When the gas-phase silylation reaction MoOCl3 + SiH4 → MoO(SiH3)Cl2 + HCl is calculated with ωB97M-V//ωB97X-D3(BJ) (remark: not checked against measurements), the heat of reaction ΔH at 298 K is 55.1 kJ mol⁻¹, the ΔG of reaction at 100 °C and 1 bar is 54.3 kJ mol⁻¹, the ΔG of reaction at 200 °C and 1 bar is 53.8 kJ mol⁻¹, the ΔG of reaction at 300 °C and 1 bar is 53.1 kJ mol⁻¹ and the ΔG of reaction at 400 °C and 1 bar is 52.3 kJ mol⁻¹. We ran PBE0-D3(BJ) on the gas-phase reaction CH3CH(CH3)NC(CH3)NC(CH3)CH3 → CH3CHNC(CH3)NC(CH3)CH3 + CH3 (remark: not checked against measurements) and found that its ΔH_rxn at 298 K is 292.3 kJ mol⁻¹ and its ΔrS(298 K, 1 bar) is 173 J/(mol K). When the gas-phase reaction Si(CH3)3(OCH3) + Si(OCH3)(OSiH3)3 → Si(CH3)3(OSi(OSiH3)3) + CH3OCH3 (second reactant: a molecular model of a methoxy group; surface modeled: silica) is calculated with ωB97M-V//ωB97X-D3(BJ) (remark: not checked against measurements), the heat of reaction ΔH at 298 K is -41.8 kJ mol⁻¹, the ΔG of reaction at 100 °C and 1 bar is -25.8 kJ mol⁻¹, the ΔG of reaction at 200 °C and 1 bar is -21.8 kJ mol⁻¹, the ΔG of reaction at 300 °C and 1 bar is -17.9 kJ mol⁻¹ and the ΔG of reaction at 400 °C and 1 bar is -14.0 kJ mol⁻¹. When the gas-phase ligand-exchange reaction BBr3 + SiH3N(CH3)2 → BBr2N(CH3)2 + SiH3Br is calculated with PW6B95-D3(BJ)//ωB97X-D3(BJ) (remark: not checked against measurements), the heat of reaction ΔH at 298 K is -119.3 kJ mol⁻¹.